{"formula": "CaAg2Zn2", "sg": "I4/mmm, #139", "case": "(100) surface, 8.2 Å thin film", "xc": "hybrid DFT (HSE06)", "theoretical band gap [eV]": 0.00}
{"formula": "YRhGe", "sg": "Pnma, #62", "case": "neutral Ge_Rh center, 24 atoms per supercell, pure elements as reference", "xc": "PET-OMAD-S (machine-learned potential)", "formation energy [eV]": 1.20}
{"formula": "InAlS3", "case": "Se substituting for S (site 1 of 3) in a sheet, 1 in 24", "xc": "hybrid DFT (HSE06)", "theoretical widest gap near the Fermi level [eV]": 3.091, "theoretical gap between filled and empty levels [eV]": 3.091}
{"formula": "Ir2Bi2TeS", "sg": "P21, #4", "xc": "DFT (r2SCAN)", "hole mass (harmonic mean over directions) [m_e]": 0.273, "energy of mixing from IrBiTe and IrBiS in the P213 structure [meV/atom]": 58.65}